Calculated properties

A V_N⁰ center in Ti₅CN₄ in R3̄m (at the N-rich extreme) was studied in r2SCAN, where its formation energy equals 2.94 eV.